First-principles data

1. zinc-blende AlAs (F-43m): r2SCAN+rVV10 binding energy of a hydrogen-like acceptor 76.4 meV, binding energy of a hydrogen-like donor 47.2 meV, orbital radius of a hydrogen-like donor 14.8 Å, static permittivity that screens a point charge 10.1
2. Mg₂CdSe₃ (C2/c, monoclinic): r2SCAN+rVV10 binding energy of a hydrogen-like acceptor 20.2 meV, orbital radius of a hydrogen-like acceptor 15.9 Å, static permittivity that screens a point charge 21.4